r2SCAN+rVV10 predicts that Cd3TeSe2 (space group No. 9) has a mean atomic volume of 30.3 Å³/atom.
r²SCAN gives NbCuGe (space group No. 129) a mean atomic volume of 14.7 Å³/atom.
HSEsol predicts that Ti2VO4 (space group No. 43) has a mean atomic volume of 10.1 Å³/atom.
r²SCAN gives Ba2Ir3O8 (space group No. 12) a mean atomic volume of 15.1 Å³/atom.
r²SCAN gives Ti3Zn2Al2 (space group Cmmm) a mean atomic volume of 15.5 Å³/atom.
r²SCAN predicts that Mg3Se2S (space group P-3m1) has a mean atomic volume of 19.5 Å³/atom.
r²SCAN predicts that LiBeAsO4 (space group No. 146) has a mean atomic volume of 10.6 Å³/atom.
r²SCAN gives VTc2Ge (space group No. 225) a mean atomic volume of 13.7 Å³/atom.